Simulation summary

Within r²SCAN+rVV10, HfSnS2 (space group P63/mmc) (remark: the magnetic order is undecided) is found to have a net magnetic moment of 0.16 μB per atom.